Formula  Symmetry  Functional  Volumetric mass density [g/cc]  E_compound − E_competing phases [meV atom⁻¹]  E_coh [eV/atom]  Total DOS at the Fermi energy [per eV per atom]
ScV2Os  Fm-3m  r²SCAN  9.14  260  5.51  0.55